Computed values

Crystal, Symmetry, Case, Functional, Surface energy σ [J m⁻²]
orthorhombic Cr2GeN, Cmcm, (010) surface, r2SCAN, 1.1
Mn4Pd3Zn, Pmmm, (100) surface, r2SCAN, 1.6